PBEsol gives Li1 O6 Rb1 Ta2 [Pmm2, orthorhombic] (remark: doubtful) a hole effective mass (harmonic mean over directions) of 1.706 m_0.